RPBE//r2SCAN+rVV10 run on β-Si3N4(0001) terminated with 6.0 NH2 and 6.0 NH groups per nm², reaction N-Si(SiCl3)Cl2* + NH3 → N-Si(SiCl3)Cl(NH2)* + HCl (co-reactant's ligand exchange; following N-H* + Si2Cl6 → N-Si(SiCl3)Cl2* + HCl; the grafted Si is bonded to one NH of the surface; SiCl3 = trichlorosilyl), periodic surface cell, 1.50 nm² (remark: r2SCAN+rVV10 missed its lab check on barriers; the saddle may be that of another motion) finished: kinetic barrier, largest minimum-to-TS energy rise = 0.50 eV, ETS relative to separated reactants = 0.62 eV, back-reaction barrier (largest minimum-to-saddle climb) = 0.22 eV
r2SCAN + harmonic transition-state theory run on IrSi (space group Pnma), interstitial S diffusion, sulfur substitutes for and ejects a lattice silicon atom during migration, along [001], where diffusion is fastest, exposed to H2S and H2 at 1 bar each, hypothetical dilute solid solution with no compound formed (remark: not checked against measurements; one saddle of the network is mostly a move of host atoms, with an assumed prefactor) finished: log₁₀ of the permeability Φ (atoms m⁻¹ s⁻¹) at 100 °C = -47.1, log₁₀ of the permeability Φ (atoms m⁻¹ s⁻¹) at 400 °C = -17.3, log₁₀ of the permeability Φ (atoms m⁻¹ s⁻¹) at 800 °C = -3.4